r²SCAN+rVV10 predicts that Bi$_{8}$Ba$_{7}$O$_{24}$ [R32, #155] has a 633 nm reflectivity contrast between light polarizations of 0 points, a mean interband contribution to Im ε between 800 and 2500 nm of 1.1, a ⟨σ$_{abs}$⟩/V over the 700–1350 nm band for a small sphere in H₂O of 37.1 μm² per μm³ and a ⟨σ$_{abs}$⟩/V over the 400–700 nm band for a small sphere in H₂O of 7.4 μm² per μm³.
r²SCAN gives LiHfS2 [P63/mmc] (wavelength: 633, thickness: 10) a 633 nm reflectivity contrast between light polarizations of 8 points.